Mg3MnO4 (space group Pmmm), -0.8% biaxial strain in the (010) plane by PBEsol => maximum first-shell Mn–neighbour separation r_max 2.164 angstrom, (010) out-of-plane strain 0.645 %